First-principles data

- Ge at the Σ5 (210)[001] symmetric tilt grain boundary in fcc Cu, substituting on the most open Cu site, one solute atom per 0.86 nm²: r2SCAN (remark: this method missed its lab check) solute segregation energy, referenced to a substitutional site in bulk Cu (negative values favour segregation) -0.24 eV